Calculated properties

formula & case & method & remark & log10 of the Mo(110)/AlN uptake rate ratio at 250 °C & log10 of the Mo(110)/AlN uptake rate ratio at 400 °C & log10 of the Mo(110)/AlN uptake rate ratio at 550 °C \\
\hline
adsorbate-free Mo(110) paired with AlN(0001) bearing one NH$_2$ or NH$_3$ on each surface Al atom in a 3:1 ratio & initial uptake of MoOF4 with no inhibitor, precursor gas at 10 Pa & transition-state theory on optB88-vdW//r2SCAN+rVV10 (no better than guessing on published processes) & r2SCAN+rVV10 missed its lab check on sticking probabilities; first steps on ideal surfaces, not a film's selectivity; this approach missed its lab check on selectivity; uptake on AlN may be too low; uptake on Mo(110) may be too high & 2.0 & 2.4 & 2.5 \\